Relaxed structures from a DFT study of C on N's site at the threading edge (a-type) dislocation in AlN (P63mc)

They can include metastable forms and reference structures, such as a clean host or a free molecule. Learned potentials proposed many of the starting structures, and made any amorphous part.

The defect in the dipole's cell (Al340CN339, charge -1), relaxed in r2SCAN:
680
Lattice="26.4386 0 -0.0002 1.6211 26.9622 -0.0001 0 0 9.9566" pbc="T T T"
Al 20.937 19.046 0.002
Al 23.449 19.02 0.007
Al 20.381 21.889 0.012
Al 23.945 21.865 0.009
N 8.982 9.056 1.823
N 22.189 16.232 1.845
N 7.463 16.975 1.825
N 5.875 19.641 1.831
N 8.988 19.685 1.832
N 18.92 0.211 1.901
N 22.186 0.184 1.9
N 15.626 0.346 1.901
N 25.477 0.267 1.899
N 2.365 0.422 1.898
N 12.303 0.541 1.901
N 5.695 0.587 1.899
N 8.999 0.649 1.901
N 20.568 2.836 1.897
N 23.807 2.849 1.897
N 0.639 2.941 1.898
N 17.325 2.907 1.899
N 3.957 3.102 1.9
N 14.036 3.062 1.901
N 7.323 3.299 1.903
N 10.681 3.278 1.903
N 19.007 5.525 1.896
N 22.189 5.49 1.894
N 25.38 5.533 1.896
N 15.804 5.637 1.9
N 2.166 5.654 1.9
N 12.529 5.841 1.907
N 5.463 5.867 1.908
N 8.988 6.239 1.933
N 20.659 8.192 1.887
N 23.725 8.193 1.886
N 17.614 8.286 1.887
N 26.778 8.289 1.886
N 3.334 8.474 1.881
N 14.626 8.464 1.883
N 11.752 8.734 1.859
N 6.205 8.758 1.857
N 22.191 10.886 1.878
N 19.21 10.955 1.879
N 25.175 10.952 1.878
N 1.68 11.141 1.878
N 16.271 11.142 1.881
N 4.584 11.383 1.87
N 13.369 11.374 1.873
N 7.484 11.621 1.855
N 10.478 11.616 1.857
N 20.716 13.608 1.868
N 23.664 13.603 1.868
N 17.807 13.817 1.878
N 26.577 13.807 1.875
N 3.048 14.043 1.874
N 14.899 14.044 1.877
N 5.98 14.24 1.864
N 11.973 14.244 1.869
N 8.979 14.308 1.862
N 19.332 16.473 1.87
N 25.048 16.453 1.868
N 1.506 16.705 1.876
N 16.434 16.718 1.879
N 4.457 16.892 1.872
N 13.49 16.898 1.876
N 10.489 16.991 1.871
N 20.904 19.132 1.857
N 23.477 19.116 1.857
N 18.076 19.375 1.877
N 26.293 19.352 1.874
N 2.827 19.524 1.875
N 15.107 19.543 1.88
N 12.064 19.648 1.876
N 23.927 21.836 1.906
N 20.4 21.858 1.905
N 17.037 22.09 1.898
N 27.31 22.05 1.896
N 4.144 22.214 1.887
N 13.789 22.249 1.891
N 7.374 22.304 1.887
N 10.583 22.324 1.885
N 22.167 24.476 1.904
N 25.489 24.545 1.902
N 18.847 24.591 1.903
N 2.391 24.72 1.896
N 15.521 24.793 1.898
N 5.703 24.874 1.894
N 12.239 24.931 1.895
N 8.977 24.956 1.894
Al 22.186 20.661 2.374
Al 25.718 21.083 2.45
Al 18.934 2.017 2.477
Al 22.188 1.988 2.477
Al 25.459 2.064 2.477
Al 2.328 2.213 2.478
Al 15.654 2.15 2.477
Al 12.328 2.348 2.478
Al 5.668 2.389 2.477
Al 8.998 2.463 2.477
Al 20.589 4.633 2.48
Al 23.793 4.644 2.48
Al 0.579 4.734 2.481
Al 17.381 4.705 2.48
Al 3.853 4.89 2.482
Al 14.13 4.857 2.482
Al 7.222 5.094 2.499
Al 10.786 5.071 2.503
Al 19.105 7.321 2.484
Al 22.192 7.285 2.483
Al 25.284 7.329 2.483
Al 1.909 7.447 2.485
Al 16.05 7.432 2.485
Al 4.902 7.634 2.486
Al 13.062 7.613 2.486
Al 7.718 7.94 2.495
Al 10.23 7.917 2.491
Al 20.681 9.982 2.482
Al 23.703 9.983 2.482
Al 17.684 10.082 2.483
Al 26.705 10.085 2.481
Al 3.216 10.276 2.478
Al 14.738 10.267 2.48
Al 6.114 10.537 2.473
Al 11.839 10.518 2.474
Al 8.978 10.759 2.471
Al 19.208 12.739 2.48
Al 22.19 12.663 2.479
Al 25.175 12.736 2.479
Al 1.667 12.942 2.476
Al 16.283 12.943 2.478
Al 4.578 13.177 2.472
Al 13.372 13.17 2.475
Al 7.495 13.379 2.472
Al 10.457 13.375 2.474
Al 20.702 15.372 2.476
Al 23.674 15.365 2.476
Al 17.81 15.612 2.477
Al 26.574 15.599 2.476
Al 3.045 15.842 2.476
Al 14.903 15.842 2.477
Al 5.996 16.03 2.469
Al 11.958 16.026 2.476
Al 8.964 16.094 2.47
Al 22.186 17.962 2.456
Al 24.958 18.236 2.469
Al 19.418 18.261 2.469
Al 1.403 18.501 2.475
Al 16.535 18.516 2.477
Al 4.403 18.686 2.471
Al 13.548 18.686 2.474
Al 7.442 18.772 2.475
Al 10.496 18.781 2.47
Al 18.628 21.114 2.452
Al 2.572 21.293 2.464
Al 15.354 21.318 2.467
Al 5.789 21.402 2.467
Al 8.978 21.448 2.468
Al 12.155 21.429 2.468
Al 23.842 23.636 2.465
Al 20.488 23.657 2.465
Al 27.208 23.832 2.47
Al 17.134 23.879 2.47
Al 4.085 23.992 2.471
Al 13.844 24.037 2.472
Al 7.357 24.085 2.474
Al 10.598 24.107 2.472
Al 22.169 26.294 2.473
Al 18.871 26.4 2.473
Al 25.467 26.35 2.473
Al 2.356 26.508 2.475
Al 15.549 26.592 2.474
Al 5.682 26.664 2.474
Al 12.251 26.73 2.474
Al 8.977 26.752 2.474
N 7.689 7.839 4.346
N 10.263 7.825 4.346
N 8.979 10.72 4.33
N 7.503 13.341 4.348
N 10.457 13.339 4.35
N 22.182 17.903 4.314
N 19.416 18.225 4.349
N 24.954 18.198 4.347
N 18.933 2.037 4.388
N 22.188 2.009 4.387
N 25.458 2.091 4.387
N 2.328 2.245 4.388
N 15.652 2.175 4.39
N 5.671 2.419 4.393
N 12.324 2.376 4.393
N 8.998 2.489 4.393
N 20.591 4.646 4.384
N 17.385 4.718 4.385
N 23.791 4.659 4.383
N 0.574 4.752 4.385
N 3.847 4.911 4.389
N 14.135 4.875 4.39
N 7.233 5.124 4.396
N 10.769 5.104 4.395
N 19.11 7.318 4.376
N 22.191 7.286 4.376
N 25.278 7.327 4.375
N 1.893 7.437 4.372
N 16.065 7.421 4.374
N 4.869 7.605 4.365
N 13.094 7.585 4.367
N 20.679 9.971 4.37
N 23.704 9.973 4.369
N 17.679 10.065 4.37
N 26.709 10.068 4.369
N 14.735 10.243 4.369
N 3.218 10.25 4.366
N 6.117 10.499 4.354
N 11.839 10.483 4.356
N 22.188 12.646 4.362
N 19.195 12.717 4.364
N 25.185 12.714 4.363
N 1.677 12.916 4.365
N 16.271 12.918 4.368
N 4.584 13.14 4.359
N 13.363 13.143 4.364
N 20.69 15.341 4.351
N 23.682 15.335 4.35
N 17.801 15.586 4.364
N 26.58 15.574 4.362
N 3.045 15.818 4.364
N 14.899 15.82 4.368
N 5.982 15.973 4.353
N 8.986 16.04 4.352
N 11.96 16.006 4.362
N 1.375 18.485 4.367
N 16.549 18.498 4.37
N 4.347 18.679 4.363
N 13.571 18.678 4.369
C 7.441 18.772 4.38
N 10.548 18.779 4.362
N 22.174 20.719 4.422
N 18.643 21.121 4.395
N 25.693 21.093 4.395
N 2.544 21.313 4.383
N 15.373 21.329 4.386
N 12.175 21.447 4.378
N 5.756 21.458 4.373
N 9.006 21.505 4.371
N 20.487 23.685 4.391
N 23.839 23.663 4.391
N 17.136 23.904 4.388
N 27.2 23.864 4.387
N 4.075 24.035 4.383
N 7.357 24.118 4.382
N 10.609 24.143 4.381
N 13.85 24.063 4.385
N 22.168 26.316 4.391
N 18.868 26.426 4.391
N 25.466 26.378 4.389
N 2.354 26.546 4.387
N 15.546 26.622 4.39
N 5.684 26.699 4.388
N 8.979 26.783 4.387
N 12.252 26.761 4.388
Al 12.539 5.848 4.942
Al 5.448 5.875 4.941
Al 8.979 6.299 4.864
Al 8.98 8.996 4.944
Al 10.47 16.991 4.95
Al 18.917 0.233 4.965
Al 22.188 0.206 4.965
Al 25.482 0.294 4.964
Al 2.37 0.449 4.963
Al 15.62 0.371 4.964
Al 5.697 0.607 4.961
Al 12.298 0.564 4.962
Al 8.996 0.666 4.96
Al 17.324 2.927 4.964
Al 20.569 2.854 4.966
Al 23.809 2.869 4.965
Al 0.641 2.965 4.963
Al 3.957 3.126 4.961
Al 14.034 3.084 4.961
Al 7.322 3.322 4.955
Al 10.678 3.304 4.955
Al 19.011 5.534 4.965
Al 22.19 5.501 4.965
Al 25.377 5.545 4.964
Al 15.813 5.645 4.96
Al 2.157 5.665 4.959
Al 20.659 8.19 4.969
Al 23.725 8.192 4.968
Al 17.616 8.279 4.969
Al 26.776 8.284 4.967
Al 14.631 8.449 4.967
Al 3.328 8.46 4.966
Al 6.209 8.722 4.957
Al 11.748 8.7 4.957
Al 19.202 10.942 4.97
Al 22.191 10.876 4.97
Al 25.184 10.941 4.969
Al 1.692 11.126 4.966
Al 16.259 11.124 4.968
Al 4.597 11.36 4.962
Al 13.354 11.353 4.964
Al 7.494 11.591 4.96
Al 10.465 11.586 4.96
Al 20.708 13.59 4.97
Al 23.673 13.585 4.97
Al 17.792 13.797 4.967
Al 26.594 13.788 4.965
Al 3.069 14.026 4.961
Al 14.88 14.024 4.965
Al 5.994 14.217 4.958
Al 11.954 14.227 4.961
Al 8.979 14.289 4.957
Al 22.189 16.203 4.965
Al 19.327 16.445 4.965
Al 25.055 16.425 4.965
Al 1.518 16.689 4.965
Al 16.426 16.698 4.968
Al 4.479 16.888 4.951
Al 13.478 16.885 4.965
Al 7.465 16.977 4.959
Al 20.936 19.046 4.981
Al 23.447 19.021 4.985
Al 18.107 19.349 4.975
Al 26.259 19.326 4.974
Al 2.806 19.516 4.967
Al 15.122 19.532 4.971
Al 5.878 19.635 4.964
Al 12.074 19.646 4.964
Al 8.981 19.681 4.963
Al 20.381 21.889 4.991
Al 23.944 21.865 4.987
Al 17.039 22.107 4.969
Al 27.309 22.071 4.968
Al 4.14 22.233 4.962
Al 7.374 22.298 4.95
Al 10.585 22.338 4.96
Al 13.79 22.261 4.965
Al 22.167 24.497 4.966
Al 18.84 24.615 4.966
Al 25.496 24.571 4.965
Al 2.395 24.749 4.965
Al 15.516 24.814 4.964
Al 5.707 24.891 4.961
Al 8.977 24.968 4.96
Al 12.236 24.95 4.963
N 11.752 8.733 6.838
N 6.205 8.757 6.835
N 8.982 9.054 6.801
N 4.583 11.38 6.849
N 7.484 11.618 6.834
N 10.479 11.613 6.836
N 20.716 13.608 6.847
N 23.664 13.603 6.846
N 5.978 14.232 6.844
N 11.974 14.242 6.847
N 8.982 14.3 6.842
N 22.188 16.232 6.823
N 19.332 16.473 6.848
N 25.047 16.453 6.846
N 4.455 16.891 6.843
N 10.49 16.99 6.842
N 20.904 19.132 6.836
N 23.475 19.117 6.836
N 18.92 0.211 6.879
N 22.185 0.184 6.878
N 15.627 0.347 6.88
N 25.476 0.267 6.878
N 2.365 0.422 6.876
N 12.304 0.542 6.88
N 5.695 0.587 6.878
N 8.999 0.649 6.88
N 20.568 2.836 6.876
N 23.806 2.849 6.876
N 0.639 2.941 6.877
N 17.325 2.908 6.877
N 3.957 3.102 6.878
N 14.036 3.062 6.879
N 7.323 3.299 6.881
N 10.681 3.278 6.881
N 19.007 5.525 6.874
N 22.189 5.49 6.873
N 25.38 5.534 6.874
N 15.804 5.637 6.878
N 2.166 5.654 6.878
N 12.529 5.841 6.886
N 5.462 5.866 6.886
N 8.988 6.238 6.912
N 20.659 8.192 6.865
N 23.725 8.193 6.865
N 17.614 8.286 6.865
N 26.778 8.289 6.864
N 3.334 8.474 6.86
N 14.626 8.464 6.861
N 22.191 10.886 6.856
N 19.21 10.955 6.857
N 25.175 10.952 6.856
N 1.679 11.141 6.857
N 16.271 11.142 6.859
N 13.369 11.374 6.852
N 17.807 13.817 6.856
N 26.576 13.807 6.853
N 3.047 14.041 6.852
N 14.899 14.044 6.856
N 1.504 16.706 6.854
N 16.435 16.718 6.857
N 13.492 16.898 6.854
N 7.463 16.954 6.868
N 18.077 19.376 6.855
N 26.289 19.353 6.853
N 2.818 19.526 6.855
N 15.11 19.543 6.859
N 12.073 19.649 6.857
N 5.856 19.651 6.877
N 9.007 19.696 6.877
N 23.926 21.836 6.884
N 20.4 21.858 6.883
N 17.038 22.09 6.877
N 27.308 22.051 6.875
N 4.138 22.22 6.867
N 13.79 22.25 6.87
N 7.374 22.306 6.858
N 10.588 22.33 6.865
N 22.167 24.476 6.882
N 25.489 24.545 6.881
N 18.847 24.591 6.882
N 2.389 24.722 6.875
N 15.522 24.793 6.877
N 5.702 24.875 6.872
N 12.241 24.934 6.874
N 8.979 24.957 6.872
Al 8.979 10.758 7.45
Al 7.495 13.376 7.45
Al 3.043 15.841 7.447
Al 5.983 16.016 7.446
Al 11.96 16.025 7.448
Al 8.978 16.08 7.446
Al 22.185 17.962 7.435
Al 24.956 18.236 7.448
Al 19.418 18.261 7.448
Al 4.385 18.678 7.446
Al 7.442 18.771 7.374
Al 10.514 18.775 7.445
Al 22.186 20.662 7.353
Al 18.628 21.114 7.43
Al 25.717 21.083 7.429
Al 2.57 21.294 7.443
Al 15.355 21.318 7.446
Al 5.785 21.42 7.442
Al 12.157 21.43 7.446
Al 8.982 21.467 7.443
Al 23.842 23.636 7.443
Al 20.488 23.657 7.443
Al 27.207 23.833 7.448
Al 17.135 23.879 7.449
Al 4.083 23.996 7.449
Al 7.357 24.087 7.445
Al 10.6 24.111 7.45
Al 18.934 2.017 7.455
Al 22.188 1.988 7.455
Al 25.458 2.065 7.456
Al 2.328 2.214 7.456
Al 15.654 2.15 7.456
Al 12.328 2.349 7.456
Al 5.668 2.389 7.455
Al 8.998 2.463 7.455
Al 20.589 4.633 7.458
Al 23.792 4.644 7.458
Al 0.579 4.734 7.459
Al 17.381 4.705 7.459
Al 3.853 4.89 7.46
Al 14.13 4.857 7.46
Al 7.222 5.094 7.477
Al 10.786 5.071 7.481
Al 19.105 7.321 7.462
Al 22.192 7.285 7.461
Al 25.283 7.329 7.461
Al 1.909 7.446 7.463
Al 16.05 7.432 7.463
Al 4.902 7.633 7.464
Al 13.062 7.613 7.464
Al 7.718 7.939 7.474
Al 10.23 7.916 7.47
Al 20.681 9.982 7.46
Al 23.703 9.983 7.46
Al 17.684 10.082 7.461
Al 26.705 10.085 7.46
Al 3.216 10.275 7.457
Al 14.738 10.267 7.458
Al 6.114 10.535 7.452
Al 11.84 10.517 7.453
Al 19.208 12.739 7.458
Al 22.19 12.663 7.457
Al 25.175 12.735 7.457
Al 1.666 12.941 7.454
Al 16.283 12.942 7.456
Al 4.576 13.173 7.451
Al 13.373 13.169 7.453
Al 10.46 13.371 7.452
Al 20.702 15.372 7.454
Al 23.674 15.365 7.454
Al 17.81 15.612 7.455
Al 26.573 15.599 7.453
Al 14.905 15.842 7.454
Al 1.397 18.5 7.453
Al 16.536 18.515 7.456
Al 13.553 18.686 7.453
Al 13.845 24.037 7.45
Al 22.169 26.294 7.451
Al 18.871 26.4 7.452
Al 25.467 26.35 7.452
Al 2.355 26.51 7.453
Al 15.549 26.593 7.452
Al 5.682 26.665 7.451
Al 12.251 26.731 7.452
Al 8.977 26.753 7.451
N 4.869 7.606 9.344
N 13.093 7.586 9.345
N 7.689 7.841 9.325
N 10.263 7.827 9.324
N 20.679 9.971 9.348
N 23.704 9.972 9.348
N 17.679 10.065 9.349
N 26.709 10.068 9.347
N 14.735 10.243 9.347
N 3.219 10.252 9.345
N 6.117 10.502 9.333
N 11.837 10.485 9.335
N 8.978 10.724 9.308
N 22.188 12.646 9.341
N 19.195 12.717 9.343
N 25.185 12.714 9.341
N 1.677 12.915 9.343
N 16.271 12.918 9.346
N 4.587 13.147 9.339
N 13.362 13.143 9.342
N 10.454 13.347 9.329
N 7.503 13.352 9.326
N 20.69 15.342 9.329
N 23.682 15.335 9.328
N 17.801 15.587 9.343
N 26.58 15.573 9.34
N 3.044 15.816 9.34
N 14.9 15.82 9.346
N 5.981 15.999 9.33
N 11.961 16.004 9.337
N 8.986 16.066 9.328
N 22.184 17.903 9.292
N 19.416 18.225 9.328
N 24.958 18.198 9.325
N 1.387 18.484 9.346
N 16.545 18.498 9.349
N 4.375 18.665 9.339
N 13.56 18.677 9.349
N 7.442 18.769 9.3
N 10.521 18.765 9.338
N 5.782 21.444 9.349
N 8.98 21.488 9.347
N 18.933 2.037 9.367
N 22.189 2.009 9.366
N 25.459 2.09 9.365
N 2.328 2.245 9.366
N 15.652 2.174 9.368
N 5.671 2.42 9.371
N 12.324 2.375 9.372
N 8.998 2.489 9.371
N 20.591 4.645 9.362
N 17.385 4.718 9.364
N 23.791 4.659 9.361
N 0.574 4.752 9.363
N 3.847 4.912 9.367
N 14.135 4.875 9.368
N 7.234 5.125 9.375
N 10.77 5.104 9.374
N 19.11 7.318 9.354
N 22.192 7.285 9.354
N 25.278 7.327 9.353
N 1.894 7.437 9.35
N 16.065 7.421 9.352
N 22.174 20.719 9.4
N 18.641 21.121 9.373
N 25.696 21.092 9.374
N 2.554 21.308 9.362
N 15.369 21.327 9.364
N 12.165 21.441 9.356
N 20.487 23.685 9.37
N 23.84 23.663 9.37
N 17.135 23.904 9.367
N 27.203 23.861 9.365
N 4.082 24.027 9.362
N 7.357 24.12 9.358
N 10.602 24.135 9.36
N 13.847 24.06 9.363
N 22.168 26.316 9.37
N 18.868 26.425 9.369
N 25.467 26.377 9.368
N 2.356 26.544 9.366
N 15.545 26.621 9.368
N 5.684 26.7 9.366
N 8.979 26.783 9.365
N 12.25 26.758 9.367
Al 8.979 6.3 9.843
Al 18.917 0.232 9.943
Al 22.189 0.206 9.943
Al 25.483 0.293 9.942
Al 2.37 0.449 9.942
Al 15.619 0.371 9.942
Al 5.697 0.608 9.94
Al 12.297 0.563 9.941
Al 8.996 0.666 9.939
Al 17.324 2.926 9.943
Al 20.569 2.853 9.944
Al 23.809 2.868 9.943
Al 0.641 2.965 9.942
Al 3.957 3.126 9.939
Al 14.033 3.084 9.94
Al 7.322 3.323 9.933
Al 10.678 3.304 9.933
Al 19.011 5.534 9.943
Al 22.19 5.501 9.944
Al 25.377 5.545 9.942
Al 15.812 5.645 9.938
Al 2.157 5.666 9.937
Al 12.539 5.848 9.921
Al 5.448 5.876 9.919
Al 20.659 8.19 9.947
Al 23.725 8.192 9.947
Al 17.616 8.279 9.947
Al 26.776 8.284 9.946
Al 14.631 8.448 9.946
Al 3.328 8.461 9.944
Al 6.209 8.725 9.935
Al 11.747 8.701 9.936
Al 8.98 8.999 9.922
Al 19.202 10.942 9.949
Al 22.191 10.876 9.949
Al 25.184 10.941 9.948
Al 1.692 11.125 9.944
Al 16.259 11.124 9.946
Al 4.598 11.364 9.941
Al 13.354 11.353 9.942
Al 7.494 11.598 9.938
Al 10.464 11.591 9.939
Al 20.708 13.59 9.948
Al 23.673 13.585 9.948
Al 17.792 13.796 9.945
Al 26.594 13.788 9.944
Al 3.067 14.024 9.941
Al 14.881 14.023 9.944
Al 5.995 14.229 9.939
Al 11.956 14.226 9.941
Al 8.977 14.301 9.937
Al 22.189 16.203 9.943
Al 19.327 16.445 9.944
Al 25.055 16.424 9.944
Al 1.516 16.686 9.944
Al 16.426 16.697 9.946
Al 4.466 16.878 9.943
Al 13.479 16.883 9.945
Al 7.465 16.984 9.908
Al 10.483 16.982 9.941
Al 2.821 19.512 9.947
Al 15.116 19.531 9.949
Al 5.887 19.631 9.911
Al 12.06 19.641 9.944
Al 8.971 19.675 9.91
Al 17.037 22.106 9.947
Al 27.313 22.068 9.946
Al 4.15 22.226 9.942
Al 7.373 22.315 9.941
Al 10.575 22.329 9.941
Al 13.785 22.258 9.943
Al 22.168 24.497 9.944
Al 18.839 24.614 9.944
Al 25.498 24.569 9.944
Al 2.398 24.745 9.943
Al 15.514 24.813 9.943
Al 5.707 24.894 9.941
Al 12.233 24.946 9.942
Al 8.977 24.971 9.94
Al 18.105 19.349 9.953
Al 26.265 19.325 9.953
